Task: estimate the optB88-vdW result for a (001) film of RbBH$_4$ (thickness t ≈ 10 Å (ordered-cell indices), Cl substitution at the outermost H sites).
Answer: ionization potential 3.63 eV